Computed values

crystal, space group, theory, mean interband ε″ (800–2500 nm)
La2AlGe2, "C2/m, no. 12", r²SCAN, 27
Ti2ReHg, "P4/mmm, no. 123", r²SCAN, 22
Ba2Au4SnSb3, P-4m2, r2SCAN+rVV10, 26
Cu2P, "Fm-3m, no. 225", r²SCAN, 3.7
Ca3CuGa3Si2, "P-62m, no. 189", r²SCAN, 28
ScNb3C4, "Cmmm, no. 65", r²SCAN, 17
CaLaAu4Zn2, "P4/mmm, no. 123", r²SCAN, 43
Ti3Ni5, "P4/mmm, no. 123", r²SCAN, 22
Mn2O2Se, "I4/mmm, no. 139", r²SCAN, 4.0
Hf6MoPt, "I4/mmm, no. 139", r²SCAN, 42
Rh4Zn2InGa, P4/mmm, r²SCAN, 15
Ti2RuPt, "P4/mmm, no. 123", r²SCAN, 29
CrRh2O6, "P4_2/mnm, no. 136", r²SCAN, 12
ZrIrPtIn, "I-4m2, no. 119", r²SCAN, 32
NiIr3, C2/m, r²SCAN, 96
Ru5Ir, "Cm, no. 8", r²SCAN, 39
CaRuIrGe2, I-4m2, r²SCAN, 16
La3Ir2Ge4, C2/m, r²SCAN, 30
CuPdSe4, P2/c, r²SCAN, 15
Ta4CuSi, "I422, no. 97", r²SCAN, 37
Pd6Al2P, "P-62m, no. 189", r²SCAN, 27
Y2ScZrSb4, P2/m, r2SCAN+rVV10, 9.4
Zr3N2, P-3m1, r²SCAN, 36
Hf3Ir2Si3, "Cmcm, no. 63", r²SCAN, 21